DFT results

We ran r²SCAN+rVV10 on tetragonal TlCu2S2 (space group I4/mmm) and found that its formation energy is -0.4 eV per atom.